DFT results

HSE06 hybrid DFT predicts that a silicon dangling bond back-bonded to three carbon atoms near the interface of SiO$_{2}$ with the (1$\bar{1}$00) face of 4H-SiC (0.2 Å into the 4H-SiC from interface 1, total charge 0, reaction: Si• + H2 → Si-H + H) (remark: one path at one site in one model; a doubtful saddle; no saddle lies above both ends; this method missed its lab check) has an activation energy of the forward reaction of 0.96 eV.